Computed values

rearranged form of bare monoclinic HfO2(001), then modified (added HCl: 0.9 per nm²), recoil ejection of H from the surface, kick along the outward normal to the H atom, which has 1 H-O bond to the surface and is outermost, 1.06 nm² cell at 0 K / RPBE on r2SCAN geometries (remark: not checked against measurements) / frozen-atom removal energy (to take neutral H far away with every atom frozen): 5.05 eV